Computed values

crystal; space group; case; method; remark; net spin on the atom (in its Voronoi cell) [electrons]
4H-carborundum; -; Os_Si, 4H polytype, charge +2, spin 1, on the quasi-cubic site of Si, about C3v symmetry, nucleus: C with 4 Si at 1.88 to 1.92 Å, 3.1 Å from the atom with the most spin; r2SCAN on HSE06 geometries; -; -0.004
monoclinic zirconium(IV) oxide; P2_1/c, #14; Si_Zr-Nb_Zr, charge 0, spin 1/2, about C1 symmetry, nucleus: Zr with 7 O at 2.03 to 2.36 Å, 3.5 Å from the atom with the most spin; PBEsol on HSE06 geometries; -; 0.005
HfZrO4; Pc; La on Hf's site next to a vacancy of O, polar orthorhombic phase, Hf and Zr in alternate (001) planes, charge -2, spin 1/2, on the O site with 2 Hf and 1 Zr at a mean 2.11 Å, about C1 symmetry, nucleus: Hf with 6 O at 2.06 to 2.27 Å, 3.36 Å from the atom with the most spin; r2SCAN on HSE06 geometries; -; 0.087
monoclinic hafnium(IV) oxide; -; Lu_Hf-F_O, charge -1, spin 1/2, on the O site with 3 Hf at a mean 2.08 Å, about C1 symmetry, nucleus: Hf with 7 O at 2.05 to 2.24 Å, 3.38 Å from the atom with the most spin; DD-PBE0 on HSE06 geometries; -; 0.030
diamond cubic elemental silicon; Fd-3m, #227; Se_Si-As_Si, charge 0, spin 1/2, about C3v symmetry, nucleus: Si with 4 Si at 2.34 to 2.36 Å, 5.8 Å from the atom with the most spin, mean of 3 alike; PBEsol on HSE06 geometries; probably depends on the cell's size; 0.005